DFT results

Compound; Symmetry; Theory; Remark; Result
Y4RhSe3; Cmmm; r²SCAN; -; heat of formation -1.7 eV per atom
Sn6Ta6Y; P6/mmm; r²SCAN; -; "EFG Vzz (Y) -2.69 ×10²¹ V/m²; (Vxx − Vyy)/Vzz at the Y site 0.00; EFG Vzz (Ta) -31.8 ×10²¹ V/m²; (Vxx − Vyy)/Vzz at the Ta site 0.89; Ta quadrupolar coupling constant CQ (absolute value) 2434 MHz; highest NQR transition frequency for Ta 477 MHz"
NpHg3Se2Cl6; C2/m; r²SCAN+rVV10; -; "minimum mercury–selenium bond distance d_min 2.54 angstrom; minimum neptunium–chlorine bond distance d_min 2.59 angstrom"
MgBi2O5; Cmcm; r²SCAN; -; density of electronic states at εF 0.28 per eV per atom
Al3AuRu2; Cmmm; r²SCAN; -; incompressibility 199 GPa
Co15Fe2La2; R-3m; r²SCAN; -; "distance between nearest cobalt atoms 2.38 angstrom; distance between nearest iron atoms 2.38 angstrom; minimum lanthanum–cobalt bond distance d_min 3.05 angstrom"
Na2Si2S5; Cmcm; r²SCAN; -; "hole eff. mass (c direction) 1.7 m_0; mh* (∥ a) 1.9 m_0; hole effective mass along b 6.3 m_0"
RbKO2H2; I4/m; r²SCAN shifted to the HSE06 gap; -; "long-wavelength index of refraction 1.57; high-frequency dielectric constant ε∞ 2.46; 589 nm refractive index 1.58; double refraction at long wavelengths 0.008; Δn(589 nm) 0.007; Abbe number (νd) 56"
Ta2Nb2C3; C2/m; r²SCAN; -; "reflectivity at 450 nm 52 %; reflectivity at 550 nm 50 %; reflectivity at 633 nm 51 %; reflectivity at 650 nm 52 %"
Pu4Cl5F4; I4/m; r²SCAN+U; -; "EFG Vzz (F) -3.35 ×10²¹ V/m²; (Vxx − Vyy)/Vzz at the F site 0.20"
ternary skutterudite Ge3Ir2S3; -; r²SCAN+SOC; -; "SOC-induced valence-band spin splitting 0.00 meV; spin-splitting coefficient αVB 0.00 eV Å; magnitude of the conduction-band spin splitting 0.00 meV; SOC-induced spin-splitting parameter α (conduction band) 0.00 eV Å"
In2Ni8P; P4/mmm; r²SCAN; -; "volume scaling exponent of the magnetic moment 5.69; hydrostatic bulk modulus 182 GPa"
BiDyBa2O6; Fm-3m; r²SCAN shifted to the HSE06 gap; 4f levels left out; "long-wavelength index of refraction 2.02; high-frequency dielectric constant ε∞ 4.07; 589 nm refractive index 2.07; Abbe number (νd) 27; threshold energy for direct absorption of 1 per micrometer 4.28 eV; theoretical optical absorption onset relative to Eg 0.51 eV"
NaTlNpF6; P-31c; r²SCAN+U; -; "EFG Vzz (Na) 0.25 ×10²¹ V/m²; (Vxx − Vyy)/Vzz at the Na site 0.00; Na quadrupolar coupling constant CQ (absolute value) 0.634 MHz; highest NQR transition frequency for Na 0.317 MHz; EFG Vzz (Tl) -0.72 ×10²¹ V/m²; (Vxx − Vyy)/Vzz at the Tl site 0.00"
In2MnBr6Cl2; C2/m; r²SCAN+U+rVV10; -; "DOS-weighted average of E − E_VBM over occupied Br 4p states -1.58 eV; number of electrons in occupied 3p states per Cl atom 5.5; DOS-weighted average of E − E_VBM over occupied Cl 3p states -2.39 eV"
Sr2NiRuIn4; Amm2; r²SCAN; -; "volume-normalised absorption cross-section of a small spherical particle in water over 400–700 nm 22 μm²/μm³; volume-normalised absorption cross-section of a small spherical particle in water over 700–1350 nm 6.2 μm²/μm³"
Nb2K4S11; Pca2_1; HSE; -; theoretical E_gap 2.3 eV
PbS; P63/mmc; r²SCAN+rVV10; -; "average QTAIM atomic volume of Pb 24.3 Å3; average QTAIM atomic volume of S 28.7 Å3"
CuY3S2; Immm; r²SCAN; -; "color coordinate L* 69; CIE 1976 a* coordinate -2; b* value 9; CIELAB chroma 9"
C16H6Cu2N16; P2_1/c; r²SCAN+rVV10; -; "number of electrons in occupied 1s states per H atom 0.6; DOS-weighted average of E − E_VBM over occupied H 1s states -6.29 eV"
Tm2SrO4; Pnma; r²SCAN; -; "Pugh's ductility index (B/G) 1.75; longitudinal wave velocity 5.36 km s⁻¹; transverse elastic wave velocity vt 3.05 km s⁻¹; mean sound velocity vm 3.39 km s⁻¹; Debye temperature 419 K; minimum lattice thermal conductivity κ_min 1.1 W/(m·K)"
V2CeBaO8; P-3m1; r²SCAN; -; "number of electrons in occupied 5p states per Ba atom 5.9; DOS-weighted average of E − E_VBM over occupied Ba 5p states -10.16 eV; number of electrons in occupied 5d states per Ce atom 1.3; DOS-weighted average of E − E_VBM over occupied Ce 5d states -2.76 eV; number of electrons in occupied 4f states per Ce atom 0.9; DOS-weighted average of E − E_VBM over occupied Ce 4f states -1.49 eV"
UBaKS4; I4mm; r²SCAN+rVV10; -; "EFG Vzz (K) -0.68 ×10²¹ V/m²; (Vxx − Vyy)/Vzz at the K site 0.00; K quadrupolar coupling constant CQ (absolute value) 0.987 MHz; highest NQR transition frequency for K 0.493 MHz; EFG Vzz (Ba) -6.11 ×10²¹ V/m²; (Vxx − Vyy)/Vzz at the Ba site 0.00"
HfNaCsF6; P-31c; r²SCAN; -; "G-modulus 8.0 GPa; Young modulus 21.4 GPa; Poisson ratio (ν) 0.33; mass per unit volume 3.99 g cm⁻³; hydrostatic bulk modulus 20.0 GPa; universal anisotropy index A^U 1.4"
Zn2AuSr5; I4/mcm; r²SCAN; -; incompressibility 25 GPa
Sr2FeB2O6; C2/m; r²SCAN+U; -; heat of formation -2.8 eV per atom
YRbPo2; R-3m; r²SCAN+rVV10; -; "average Bader charge of Rb 0.76 e; average Bader charge of Y 1.82 e; average Bader charge of Po -1.29 e"
potassium closo-hexaborate; Fm-3m; r²SCAN shifted to the HSE06 gap; -; "threshold energy for direct absorption of 10 per micrometer 6.07 eV; α_direct at λ = 589 nm 0.00 per μm; ideal solar cell efficiency η (thickness L = 0.5 μm, direct absorption) 0.0 %"
MnTa4Ge; P4/mcc; r²SCAN; -; magnetic moment 0.0 μB per atom
Ti6SnBi2; P-62m; r²SCAN; -; "interband contribution to ε2 at 3 eV 12; interband contribution to ε2 at 5 eV 11"
BiNa2KBr6; R3; r²SCAN+rVV10; -; volume per atom 33 A^3/atom
TiMoAs2; P-3m1; r²SCAN; -; "volume-normalised absorption cross-section of a small spherical particle in water over 400–700 nm 15 μm²/μm³; volume-normalised absorption cross-section of a small spherical particle in water over 700–1350 nm 4.2 μm²/μm³"